Simulation summary

r²SCAN predicts that PbLaAlO4 (space group I4mm, #107) (remark: without LO-TO splitting) has a highest zone-center phonon of 638 cm⁻¹.